Calculated properties

We ran HSE06-D3(BJ)//r²SCAN+rVV10 on the reaction O-Si(OEt)3* + NH2 → O-Si(OEt)2(OCHMe)* + NH3 (hydrogen abstraction by a radical; following O-H* + Si(OEt)4 → O-Si(OEt)3* + EtOH; the grafted Si is bonded to one O of the surface) on (101)-oriented alpha-cristobalite SiO2 with a silanol number of 4.9 OH/nm2 (all single silanols) (simulation box cross-sectional area: 1.63 nm2) and found that its E_LUMO − E_vac of the slab after reaction, with any gaseous byproduct removed is -1.15 eV.